Simulation summary

Crystal  System  Functional  Remark  Result
bond cleavage in SiHCl₃* giving SiHCl₂* + Cl* on Si-terminated C54-TiSi₂(111) after preadsorption of 5.9 I atoms nm⁻²  simulation cell of 1.36 nm² in the surface plane  harmonic transition-state theory on r2SCAN+rVV10//rev-vdW-DF2  the same calculation in rev-vdW-DF2 missed its lab check on clean surfaces' barriers; the layer has a lower arrangement that the search missed; the surface itself rearranges; only an estimate, as no saddle converged  log10 of the forward rate constant in s⁻¹ at 200 °C -8.3; log10 of the forward rate constant in s⁻¹ at 300 °C -4.9; log10 of the forward rate constant in s⁻¹ at 400 °C -2.5; log10(sr) at 300 °C, with sr the reactive sticking coefficient without blocking by the layer -18.2
the reaction Ru(C6H6)(tmm)* + O* → Ru(cyclo[CCHCHCHCHCH])(tmm)* + OH* on Ru(0001) precovered with 10.1 O per nm²  1.59 nm² cell, tmm: trimethylenemethane  harmonic transition-state theory on rev-vdW-DF2  this method missed its lab check on clean surfaces' barriers; only an estimate, as no saddle converged; may be too fast, as any rise to the separated fragments isn't counted  200 °C forward rate constant per site at unit coverages, log10(k/s⁻¹) 1.3; 300 °C forward rate constant per site at unit coverages, log10(k/s⁻¹) 3.4; 400 °C forward rate constant per site at unit coverages, log10(k/s⁻¹) 4.8
the reaction CH2CCH(CH2)O* + O* → CH2CH(O)CCH* + OH* on Rh(100)  -  harmonic transition-state theory on optB88-vdW//rev-vdW-DF2  the same calculation in rev-vdW-DF2 missed its lab check on barriers; a lower path, on which other bonds change too, may exist  200 °C forward rate constant per site at unit coverages, log10(k/s⁻¹) 1.8; 300 °C forward rate constant per site at unit coverages, log10(k/s⁻¹) 3.7; 400 °C forward rate constant per site at unit coverages, log10(k/s⁻¹) 5.0; log10 of the reverse rate coefficient in s⁻¹ per surface site at 300 °C, for unit coverages of the reacting species 0.4
the reaction CH2C* → CHC* + H* on Al/Cu-terminated η2-CuAl(001) (axes b < c < a)  -  harmonic transition-state theory on optB88-vdW//rev-vdW-DF2  the same calculation in rev-vdW-DF2 missed its lab check on barriers  log10 of the forward rate constant in s⁻¹ at 200 °C 2.8; log10 of the forward rate constant in s⁻¹ at 300 °C 4.6; log10 of the forward rate constant in s⁻¹ at 400 °C 5.8; log10 of the reverse rate coefficient in s⁻¹ per surface site at 300 °C, for unit coverages of the reacting species 7.4
the reaction MoF6* → MoF5* + F* on Mo(110) precovered with 14.3 Al per nm²  1.12 nm² cell  harmonic transition-state theory on rev-vdW-DF2  this method missed its lab check on clean surfaces' barriers; an adsorbed state may be short-lived; the saddle is mainly another motion than the bond's breaking; may be too fast, as any rise to the separated fragments isn't counted  log10 of the forward rate constant in s⁻¹ at 200 °C 9.8; log10 of the forward rate constant in s⁻¹ at 300 °C 10.1; log10 of the forward rate constant in s⁻¹ at 400 °C 10.4
dissociation of adsorbed Si₃H₈ into SiH₃SiH₂SiH₂* and H* on the Ni/Si-terminated (111) surface of NiSi at a Cp precoverage of 1.9 nm⁻²  simulation cell of 1.54 nm² in the surface plane  harmonic transition-state theory on RPBE//rev-vdW-DF2  getting through the layer probably has a higher barrier; the reactant is unbound in this method, so this means little  log10 of the forward rate constant in s⁻¹ at 200 °C 9.8; log10 of the forward rate constant in s⁻¹ at 300 °C 10.1; log10 of the forward rate constant in s⁻¹ at 400 °C 10.3
NH₃* → NH₂* + H* on Ir(111) precovered with 2.9 CH₂CHCH₂/nm²  simulation cell of 1.03 nm² in the surface plane  harmonic transition-state theory on optB88-vdW//rev-vdW-DF2  the same calculation in rev-vdW-DF2 missed its lab check on clean surfaces' barriers  log10 of the forward rate constant in s⁻¹ at 200 °C 2.7; log10 of the forward rate constant in s⁻¹ at 300 °C 4.4; log10 of the forward rate constant in s⁻¹ at 400 °C 5.6; log10 of the reverse rate coefficient in s⁻¹ per surface site at 300 °C, for unit coverages of the reacting species 4.5; log10(sr) at 300 °C, with sr the reactive sticking coefficient without blocking by the layer -5.9
the reaction SiH3N(CH3)2* → SiH2N(CH3)2* + H* on Mo/Si-terminated tetragonal MoSi2(110)  -  harmonic transition-state theory on RPBE//rev-vdW-DF2  -  log10 of the forward rate constant in s⁻¹ at 200 °C 9.3; log10 of the forward rate constant in s⁻¹ at 300 °C 9.7; log10 of the forward rate constant in s⁻¹ at 400 °C 10.1; log10 of the reverse rate coefficient in s⁻¹ per surface site at 300 °C, for unit coverages of the reacting species 9.0; log₁₀ of the surface reaction probability per collision from the gas phase at 300 °C -4.0
the reaction Al(C2H5)3* → Al(C2H5)2* + C2H5* on Al/Sc-terminated Al3Sc(111) precovered with 6.9 Br per nm²  1.16 nm² cell  harmonic transition-state theory on r2SCAN+rVV10//rev-vdW-DF2  the same calculation in rev-vdW-DF2 missed its lab check on clean surfaces' barriers; may be too fast, as any rise to the separated fragments isn't counted  log10 of the forward rate constant in s⁻¹ at 200 °C 2.0; log10 of the forward rate constant in s⁻¹ at 300 °C 3.8; log10 of the forward rate constant in s⁻¹ at 400 °C 5.1; log10(sr) at 300 °C, with sr the reactive sticking coefficient without blocking by the layer -8.8
decomposition Al(CH₃)I* → AlI* + CH₃* on θ-CuAl₂(101) with Al/Cu termination  -  harmonic transition-state theory on rev-vdW-DF2  this method missed its lab check on barriers  log10 of the forward rate constant in s⁻¹ at 200 °C 4.2; log10 of the forward rate constant in s⁻¹ at 300 °C 5.5; log10 of the forward rate constant in s⁻¹ at 400 °C 6.4; log10 of the reverse rate coefficient in s⁻¹ per surface site at 300 °C, for unit coverages of the reacting species 6.9
the reaction Si2H6* + Br* → SiH3SiH2* + HBr* on Sc/Si-terminated ScSi(010) (axes c < a < b)  -  harmonic transition-state theory on r2SCAN+rVV10//rev-vdW-DF2  the same calculation in rev-vdW-DF2 missed its lab check on barriers; no saddle, and the path may rise further  200 °C forward rate constant per site at unit coverages, log10(k/s⁻¹) -19.7; 300 °C forward rate constant per site at unit coverages, log10(k/s⁻¹) -13.6; 400 °C forward rate constant per site at unit coverages, log10(k/s⁻¹) -9.4; log10 of the reverse rate coefficient in s⁻¹ per surface site at 300 °C, for unit coverages of the reacting species 7.1
reaction Ru(acac)(CO)* → Ru(CO)* + acac* on Al/Ru-terminated RuAl(110)  acac: acetylacetonate  harmonic transition-state theory on optB88-vdW//rev-vdW-DF2  the same calculation in rev-vdW-DF2 missed its lab check on barriers; the saddle has no imaginary mode on a rigid slab  log10 of the forward rate constant in s⁻¹ at 200 °C 5.4; log10 of the forward rate constant in s⁻¹ at 300 °C 6.8; log10 of the forward rate constant in s⁻¹ at 400 °C 7.8; log10 of the reverse rate coefficient in s⁻¹ per surface site at 300 °C, for unit coverages of the reacting species 10.4